First-principles data

compound	symmetry	method	remark	formation energy [eV/atom]
Rb₂NaP	P6₃/mmc	HSE06	doubtful: it includes the strain energy of another functional's geometry	-0.24
rock-salt SrPo	-	HSE06	-	-1.72
Cr₅WOs₂S₈	P1	r²SCAN+rVV10	doubtful: it includes the strain energy of another functional's geometry	-0.38
BaRh2In	R-3m	r2SCAN	-	-0.40
ordered BeHg₀.₅Zn₀.₅Te₂	P3m1	r2SCAN	-	-0.35
ordered CsSrP₀.₅As₀.₅	P4mm	SevenNet-l3i5+D3(BJ) (machine-learned potential)	-	-0.79
SrPb3Cu2O4F4	Amm2	PBEsol	-	-1.73
ordered IrSbSe₀.₂₅S₀.₇₅	R3	PET-OMAD-S (machine-learned potential)	-	-0.51